Computed values

Q: What does ωB97M-V//ωB97X-D3(BJ) give for gaseous HfCl3(dmp) (name: trichloro(3-dimethylaminopropyl)hafnium)?
A: The ΔE_relax (cation, neutral geometry → cation geometry) is -1.23 eV.

Q: What does r2SCAN+rVV10 give for a top Cu atom (originally bonded to 4 Cl) carrying 1 DME (DME = 1,2-dimethoxyethane) on CuCl2(001) (1.67 nm² supercell) (remark: a lower magnetic state may exist; a state may be metastable)?
A: The atomic charge of Cu from Bader analysis is 1.07 e, the Σq_Bader over the ligands is 0.10 e, the Δz(Cu), outward positive is 1.46 Å, the shortest surface bond of the Cu atom is 2.25 Å and the Nb(Cu–surface), remaining is 4.

Q: What does PBE0-D3(BJ) give for the gas-phase reaction AlH2(OiPr) → AlH2 + OiPr?
A: The interatomic distance from aluminum to the oxygen atom of the leaving ligand in the reactant is 1.687 Å, the total Wiberg-Mayer bond order to the leaving ligand is 0.84, the compliance-based force constant of the bond that breaks is 408 N/m, the Bader fragment charge of the leaving ligand before dissociation is -0.84 e and the electronic dissociation energy to frozen fragments is 483 kJ mol⁻¹.

Q: What does harmonic transition-state theory on rev-vdW-DF2 give for CH3CH2C(ads) → CH3CHC(ads) + H(ads) on NiSi(111) with mixed Ni/Si termination (remark: this method missed its lab check on barriers)?
A: The log10 of the forward rate constant in s⁻¹ at 200 °C is 6.2, the log10 of the forward rate constant in s⁻¹ at 300 °C is 7.3, the log10 of the forward rate constant in s⁻¹ at 400 °C is 8.1 and the base-10 logarithm of the per-site reverse rate constant in s⁻¹ at 300 °C and unit coverages is 4.7.

Q: What does r2SCAN ΔSCF give for Sb on Si's site in beta-Si3N4 (P63/m) (charge -1, atom: Sb with 4 N at 2.04 to 2.53 Å, part of the defect) (remark: such values missed their lab check, which had only other elements)?
A: The Sb 3d XPS chemical shift vs. Sb on the Si site (q = +1) is -2.58 eV, the initial-state term of ΔEB(Sb 3d) (reference: Sb on the Si site, defect charge +1) is -2.63 eV and the core-hole screening contribution to the Sb 3d binding-energy shift with respect to substitutional Sb_Si with charge +1 is 0.05 eV.

Task: estimate the r2SCAN+rVV10 result for Ca-doped antipolar orthorhombic Pbca Hf0.5Zr0.5O2 with 3.12% Ca on the cation sites and 1.56% charge-compensating O vacancies on the O sites (in-plane lattice fixed to the polar phase's (001) plane at +2% biaxial strain, most stable orientation of this phase, one Zr16Hf15CaO63 special quasirandom structure).
Answer: Ca effective coordination number 6.0, mean bond length of calcium atoms 2.327 Å, Hf effective coordination number 6.7, mean bond length of hafnium atoms 2.139 Å, Zr effective coordination number 6.7 and mean bond length of zirconium atoms 2.158 Å

Task: estimate the harmonic transition-state theory on r2SCAN+rVV10//rev-vdW-DF2 result for the decomposition of adsorbed cyclo[CH2CH2CH2CH2CH2CH2CH2CH2] to adsorbed cyclo[CH2CH2CH2CH2CH2CH2CH2CH] and adsorbed H on Si-terminated PtSi(011) (cell axes b < a < c) (remark: the same calculation in rev-vdW-DF2 missed its lab check on barriers).
Answer: log10 of the forward rate constant in s⁻¹ at 200 °C 1.9, log10 of the forward rate constant in s⁻¹ at 300 °C 3.7, log10 of the forward rate constant in s⁻¹ at 400 °C 5.0, base-10 logarithm of the per-site reverse rate constant in s⁻¹ at 300 °C and unit coverages -7.2 and log10 of the probability of reaction per surface impingement from the gas at 300 °C -7.3

Q: What does HSE06 on r2SCAN geometries give for an O atom (bonded to 3 In; 2.45 Å from the defect) at an O vacancy holding two H (charge 0; as two H on metals; the missing O was bonded to 2 In and 2 Ga; nearest metals Ga at 1.7 Å, Ga at 2.2 Å, In at 2.4 Å, In at 2.4 Å and Zn at 3.6 Å) in amorphous oxide with a metal composition of In:Ga:Zn = 4:2:3 (remark: such values missed their lab check; a learned potential made the glass)?
A: The oxygen-17 quadrupolar coupling C_Q is 6.16 MHz.

Q: What does PBE0-D3(BJ)//ωB97X-D3(BJ) give for electron-impact ion-pair formation from gas-phase HfF4(OH2) producing HfF4⁻ and H2O⁺ (remark: not checked against measurements)?
A: The thermodynamic threshold (T = 0 K) is 12.68 eV.

Task: estimate the transition-state theory on optB88-vdW//r2SCAN+rVV10 result for Mo(CO)6 adsorbed on a full inhibitor layer of butyltrihydroxysilane (bound by Si(nBu)(OH)3 + H* → SiC4H11O2* + H2O; 2.8 per nm²) on amorphous SiO2 film surface with an areal OH density of 4.1/nm² (lateral cell area 1.45 nm², under 10 Pa of gas) (remark: not checked against measurements; one patch of a glass that a learned potential made; the slab has a lower form; with estimated vibrations).
Answer: log10(θ) at adsorption-desorption equilibrium for the intact molecule, 250 °C, reactions ignored -4.5

Q: What does HSE give for iridium replacing hafnium in m-HfO2 (total magnetic moment 0 μB for q = -5 and 1 μB for q = -6, metastable configuration at q = -5) (remark: the same atoms are lower as another defect; an unsure charge correction; such barriers missed their lab check, and real ones can be far lower)?
A: The ΔEb for electron capture, q = -5 (classical, from potential energy curves along the configuration coordinate) is 0.36 eV.

Task: estimate the r²SCAN result for an O atom (bonded to 3 In and 1 Ga; 3.13 Å from the defect) at an O vacancy holding one H (charge +1; as H on metal; the missing O was bonded to 3 In; nearest metals In at 2.0 Å, In at 2.2 Å, In at 2.5 Å, Ga at 3.4 Å and In at 3.4 Å) in amorphous In-Ga oxide (In:Ga = 1:1) (remark: such values missed their lab check; a learned potential made the glass).
Answer: oxygen-17 quadrupolar coupling C_Q -2.43 MHz and quadrupolar asymmetry parameter ηQ 0.55

Q: What does GGA-PBEsol give for AuGa (Pnma) (r2SCAN cell and atomic positions, with c > a > b)?
A: The vF (Fermi-surface average) is 10.5 ×10⁵ m/s.

Task: estimate the PBEsol (partly with r2SCAN force constants) + T-matrix and Boltzmann transport result for silicon replacing aluminum in zinc-blende AlSb (defect charge +1, carrier-phonon scattering not included) (remark: the same calculation in r2SCAN missed its lab check on dopants that give free carriers; the defect's scattering is probably a little low).
Answer: κL at room temperature with 1 × 10¹⁷ defects/cm³ 40.8 W/(m·K), κL at room temperature with 1 × 10¹⁸ defects/cm³ 40.7 W/(m·K), lattice thermal conductivity κl (300 K, 1e19 defects/cm³) 39.9 W/(m·K), 300 K lattice thermal conductivity at a defect density of 1E20 cm-3 34.6 W/(m·K) and phononic thermal conductivity at room temperature with 1 × 10²¹ defects per cubic centimetre 21.4 W/(m·K)

Task: estimate the B2GP-PLYP-D3(BJ)//ωB97X-D3(BJ) result for the gas-phase ion-pair formation e⁻ + TaHF2 → TaHF⁺ + F⁻ + e⁻ (remark: not checked against measurements; a ground state's spin is unsure).
Answer: thermodynamic threshold (T = 0 K) 11.11 eV

Q: What does RPBE//rev-vdW-DF2 give for scission of surface-bound Al(CH3)F into surface-bound AlF and CH3 on the Al/Co termination of CoAl(110) (remark: this method puts whole depositions too far uphill)?
A: The reaction energy with each species adsorbed separately is -0.10 eV.

Q: What does RPBE//rev-vdW-DF2 give for the bond scission of adsorbed BH3 that gives BH2* and H* on molybdenum (321) (remark: not checked against measurements)?
A: The reaction energy with each species adsorbed separately is -0.70 eV.

Q: What does HSE06 + a hydrogenic model with r2SCAN's band mass give for boron at an interstitial site in ordered In0.75Al0.25As (P-43m) (ordered alloy) (remark: a lower state may be missing; spin-orbit coupling matters here, and is left out; this method missed its lab check)?
A: The (0/+1) charge transition level above the VBM is 1.04 eV and the (0/+1) charge transition level below the CBM is 0.00 eV.

Task: estimate the RPBE on rescaled r2SCAN geometries result for O bound to a monovacancy in Nb (Im-3m) (O adjacent to 5 Nb) (remark: not checked against measurements).
Answer: interstitial O–vacancy binding energy without zero-point correction (positive = attractive) 0.81 eV and Eb(O–vacancy) for interstitial O (positive = bound, incl. r²SCAN ZPE) 0.81 eV

Task: estimate the r²SCAN result for a Ga atom (with a share of the trapped electrons; neighbours O at 1.93, 1.96 and 2.09 Å; nearest metal Ga at 2.57 Å; 3.83 Å from the defect) at an O vacancy holding one H (charge -1; as H on metal; the missing O was bonded to 3 Ga; nearest metals Ga at 1.8 Å, Ga at 1.9 Å, Ga at 2.4 Å, Ga at 3.3 Å and Ga at 3.6 Å) in amorphous Ga2O3 (remark: not checked against measurements; a learned potential made the glass; metals trap two of the electrons, and in HSE06 such forms are almost never as stable as charge +1; without the cell's charged background, about 0.2 eV higher per unit of positive charge; with the core hole its sign may differ).
Answer: initial-state Ga 1s core-level binding energy shift relative to the Ga average in the defect-free film -0.76 eV and change in the atom's initial-state Ga 1s binding energy on introducing the defect -1.13 eV

Q: What does r²SCAN give for Zr-doped o-HfO2 (Pca2₁) at 50% of the cation sites, with the dopants layered in successive adjacent cation planes perpendicular to b (zero stress, Hf16Zr16O64 supercell, single domain, axis 1 ∥ long axis, axis 3 ∥ P (fluorite reference)) (remark: not checked against measurements)?
A: The second-order elastic constant C44 is 91 GPa, the second-order elastic constant C55 is 89 GPa and the second-order elastic constant C66 is 129 GPa.

Task: estimate the transition-state theory on r2SCAN+rVV10 result for the reaction Hf(NMe2)4 → C8H23HfN4* + H* (by C-H scission; Hf(NMe2)4 = tetrakis(dimethylamido)hafnium) at a full inhibitor layer of methanesulfonic acid (bound by MeSO3H → CH3SO3* + ½ H2; 5.7 per nm²), less one molecule per cell, on Ru (0001), bare (lateral cell area 1.57 nm², under 10 Pa of gas) (remark: not checked against measurements; a product has no bond to the surface, and might desorb; the inhibitors move aside, over an unknown barrier; with estimated vibrations).
Answer: decadic logarithm of the reverse reaction rate constant, k in s⁻¹, at 250 °C 8.0

Q: What does HSE06-D3//r2SCAN+rVV10 give for atomic H adsorbed on bare InP(110) (coverage 0.68 per nm²) (remark: the same calculation in r2SCAN+rVV10 missed its lab check)?
A: The energy of adsorption, negative when adsorption is favorable is -1.99 eV and the E_ads (vs. ½ H2) is 0.28 eV.

Q: What does r2SCAN+rVV10 give for H2Se on the bare rhodium (111) surface (molecular adsorption, coverage 1.01 nm⁻²) (remark: at best metastable, as a reacted form is lower in r2SCAN+rVV10)?
A: The adsorption-induced deformation energy of the surface is 0.06 eV, the adsorbate preparation energy is 0.01 eV, the adsorbate-surface interaction energy relative to the deformed fragments is -1.32 eV, the non-local van der Waals contribution to the adsorption energy is -0.27 eV, the change in vibrational zero-point energy (ZPE) due to adsorption is 0.05 eV and the top harmonic vibrational wavenumber of the adsorbate is 2260 cm^-1.